According to HSE06, a Ga–As defect pair (Ga$_\text{Si}$–As$_\text{Si}$) in diamond cubic Si [Fd$\bar{3}$m, cubic] (most stable geometry for each charge state) has a change in defect formation energy at -1.5% volumetric strain under hydrostatic deformation, charge state 0 of 49 meV, a change in defect formation energy at +1.5% volumetric strain under hydrostatic deformation, charge state 0 of -49 meV, a ΔE$_f$ at -2% biaxial strain in the (001) plane, lowest-energy defect orientation, q = 0 of 78 meV, a ΔE$_f$ at +2% biaxial strain in the (001) plane, lowest-energy defect orientation, q = 0 of -86 meV, a ΔE$_{form}$ (-1% strain, uniaxial stress ∥ [110], q = 0, most stable orientation) of 18 meV and a ΔE$_{form}$ (+1% strain, uniaxial stress ∥ [110], q = 0, most stable orientation) of -20 meV.

At the ωB97M-V//ωB97X-D3(BJ) level, the gas-phase dissociative ionization e⁻ + GeH3(OtBu) → GeH3 + OtBu⁺ (rearranged) + 2 e⁻ (remark: not checked against measurements) shows a thermochemical threshold at 0 K of 9.52 eV.

According to ωB97X-D3(BJ), gaseous Ta(NEt2)⁺ (quartet, rearranged, cation of: (diethylamido)tantalum) (remark: a ground state's spin is unsure) has a net Hirshfeld charge on the Ta atom of 0.72 e and a Hirshfeld spin population ρ$_{spin}$(Ta) of 2.89.

According to PBEsol, Pca2₁ HfO$_2$ with 12.5% Y on cation sites and 6.25% F on anion sites (σ = 0, one Hf$_{28}$Y$_4$O$_{60}$F$_4$ SQS supercell, coherent polarization reversal with polar/spacer layer exchange) (remark: not checked against measurements) has a relative energy of the reversed state (initial state = 0, dopants not redistributed) of 69.6 meV per formula unit and a spontaneous polarization P$_s$ (half the switched charge along c) of 49.2 μC cm⁻².

At the RPBE//rev-vdW-DF2 level, F-covered IrAl(110) surface with Al/Ir termination (atomic F adlayer) (1.02 nm² surface supercell) (remark: not checked against measurements) shows a mean energy of formation per adsorbate from F$_2$(g) at 1.0 per nm² of -3.13 eV.

According to a mean-field microkinetic model on rev-vdW-DF2 (worse than guessing on published processes), Ru-on-Ru(0001) thermal ALD with (dmbd)Ru(CO)$_3$ dosed first, O$_2$ second and NH$_3$ third (doses: 10 Pa for 2 s then 100 Pa for 10 s then 100 Pa for 10 s, with 5 s purges, dmbd: 2,3-dimethylbutadiene) (remark: this model missed its lab check; the model has no sink for the precursor's carbon, so any that stays limits growth; no growth of Ru, with solid RuO2 favoured; that may be false, as this functional puts deposition too far uphill) has a net Ru gain per ALD cycle at a substrate temperature of 100 °C of 0.00 atoms/nm².

According to HSE06-D3(BJ)//r²SCAN+rVV10, the reaction Ru(EtCp)2 → C14H17Ru* + H* (by C-H scission; Ru(EtCp)2 = bis(ethylcyclopentadienyl)ruthenium) at a full inhibitor layer of acetic acid (bound by AcOH + OH* → C2H3O2* + H2O; 5.6 per nm²) on native copper oxide modeled as Cu$_2$O(100) with 5.6 bridging OH nm⁻² (1.43 nm² surface unit cell) (remark: not checked against measurements; a higher saddle may lie on the way; other bonds change too) has an E$_{TS}$ relative to the separated reactants of 3.14 eV, an E$_a$ from the adsorbed state of 3.80 eV and a change in transition-state energy on inhibition, inhibited minus uninhibited, most favourable site on each surface of 2.70 eV.

At the PBE0-D3(BJ)//ωB97X-D3(BJ) level, the RhCl + NH$_2$ dissociation channel of the isolated RhCl(NH$_2$) molecule (remark: not checked against measurements; a ground state's spin is unsure) shows a 0 K bond dissociation energy of 2.43 eV.

At the LAK on r²SCAN geometries level, an O atom (bonded to 2 In and 1 Ga; 3.42 Å from the defect) at an O vacancy (charge +2; the missing O was bonded to 1 In, 1 Ga and 1 Zn; nearest metals In at 2.6 Å, Zn at 2.7 Å, Zn at 2.8 Å, Ga at 2.9 Å and In at 3.1 Å) in amorphous InGaZnO4 (cooled at 270 K/ps) (remark: such values missed their lab check; a learned potential made the glass; includes a lasting rearrangement of the glass) shows an electric quadrupole coupling constant C_Q of the O-17 nucleus of 4.73 MHz.

At the PBEsol on r²SCAN geometries level, amorphous Ni$_{55}$W$_{45}$ with one added Mo atom (optimized from starting points in the largest free-volume pockets, avg. over sites) (remark: the same calculation in r2SCAN missed its lab check; a learned potential made the glass; other atoms move most in some hops; single hops understate the barrier to diffusion) shows a lowest barrier for a single hop of 2.24 eV.

At the r²SCAN+rVV10 level, an α-cristobalite SiO$_2$(101) slab with 0.6 HF nm⁻² adsorbed on its F-covered face (initially 4.9 F nm⁻²) (surface unit cell of 1.63 nm²) (remark: a rebuilt layer, which a real surface needn't reach; from a provisional projection) shows an avg. ICOHP(O–Si) before modification (intact back bonds, lifted surface O bound to 1 added H) of -8.97 eV and a bond-averaged ICOHP after modification between a lifted surface O bound to 1 added H and the Si neighbours to which it is still back-bonded of -9.46 eV.

According to B2GP-PLYP-D3(BJ)//ωB97X-D3(BJ), the gas-phase ion-pair formation e⁻ + GaH2(OMe) → GaH(OMe)⁺ + H⁻ + e⁻ (remark: not checked against measurements) has a thermochemical threshold at 0 K of 9.80 eV.

According to r²SCAN+rVV10, the reaction APTES → C9H22NO3Si* + H* (by N-H scission; APTES = (3-aminopropyl)triethoxysilane) on amorphous HfO$_2$ film surface with an areal OH density of 6.7/nm² (1.19 nm² surface unit cell) (remark: this method missed its lab check on barriers; a higher saddle may lie on the way; an unconfirmed saddle; one patch of a glass that a learned potential made) has an E$_a$ from the adsorbed state of 1.24 eV and an E$_{TS}$ relative to the separated reactants of -0.85 eV.

According to HSE06, amorphous indium gallium oxide (In:Ga = 3:1) with self-trapped holes forming a peroxide defect of charge +2 (in the few-Å vicinity of a VBM O atom, initially threefold coordinated (Ga 2.03 Å, In 2.08 Å, In 2.08 Å)) (remark: a learned potential made the glass; not checked against measurements, and a related check on crystals missed; one site in one model) has a (+2/0) charge transition level below the CBM of 1.17 eV and a (+2/0) charge transition level above the VBM of 1.08 eV.

At the CCSD(T)//PBE0-D3(BJ) level, the gas-phase reaction HfFCl3 → HfCl3 + F (remark: not checked against measurements) shows a bond-breaking enthalpy at 298 K of 665.6 kJ mol⁻¹.

At the HSE06 on r²SCAN geometries level, an O atom (bonded to 1 In and 2 Zn; to 1 In and 3 Zn without the defect; 3.29 Å from the defect) at interstitial H (charge -1; as a hydroxyl; nearest metals Zn at 2.3 Å, Zn at 2.3 Å, Zn at 2.4 Å, Zn at 2.5 Å and Zn at 2.7 Å) in indium zinc oxide (amorphous, 1 In per 3 Zn) (remark: such values missed their lab check; a learned potential made the glass; it may ionize in a larger cell; metals trap two of the electrons, and in HSE06 such forms are almost never as stable as charge +1; includes a lasting rearrangement of the glass) shows an electric quadrupole coupling constant C_Q of the O-17 nucleus of 4.51 MHz.